First-principles data

trigonal Se4Te2Zr3 (#156), neutral F at an interstitial site, pure-element reservoirs, 36-atom supercell by PET-MAD-S 1.6 (machine-learned potential) (remark: doubtful: it includes the strain energy of another functional's geometry) → E_f -2.41 eV
orthorhombic HgPb3SeTe3 (#38), (010)-oriented surface, d_slab = 6.1 Å by rSCAN → electron affinity χ 4.00 eV
trigonal AlGaInN3 (#156), (11-20)-oriented surface, d_slab = 9.9 Å by GGA-PBE → calculated energy gap 0.95 eV
SrAg4PbO4 (C2), N substituting for O (3-fold site), 1 in 12 by HSE06@PBE (remark: doubtful) → calculated widest band gap in the vicinity of the Fermi level 1.344 eV